Computed values

Co₂Rh₆Ru in Immm by PBEsol+DMFT -> calculated energy gap 0.00 eV
Au₅CuSn₄ in I4, (110) slab, film thickness 5.9 Å by HSE06 (remark: doubtful) -> DOS within ~0.2 eV of EF 0.327 states/eV per atom
Cd3ZnSn2O8 in Imm2, Al substituting for Sn, 1 in 4 by WC (remark: doubtful: the run may have ended in a false, metastable or unconverged electronic or spin state) -> net spin magnetic moment per cell 0.002 μB, maximum spin magnetic moment on a single atom 0.001 μB
In₇La₄Li₂MgPt₂ in P1 by r2SCAN (remark: doubtful: the cell and its end members may not have kept one structure) -> enthalpy of mixing ΔH_mix from the Amm2 end members Mg₄La₂PtLi and In₄La₂PtLi -12.55 meV atom⁻¹
TiNb2Ge2 in P4/mbm, neutral Nb vacancy, 30-atom cell, from the pure elements by MACE-MPA-0 (machine-learned potential) -> formation enthalpy 1.76 eV
Co₉Fe in P-6m2 by PBEsol -> DOS within ~0.4 eV of EF 1.133 states/eV per atom, electron spin polarization in an energy window around EF -31.24 %, Voigt–Reuss–Hill shear modulus 102.8 GPa, modulus of elasticity (Hill average) 268.5 GPa, elastic stiffness constant C11 385.5 GPa, elastic stiffness constant C12 193.8 GPa
CoRu₃V₄ in P4/mmm by PBEsol+DMFT -> largest screened d-shell local moment in the paramagnetic phase 0.862 μB, highest instantaneous on-site magnetic moment of the d electrons 1.917 μB
SSe₂TeZn₄ in R3m, (11-20) slab, film thickness 4.0 Å by vdW-DF3-opt2 -> calculated energy gap 2.34 eV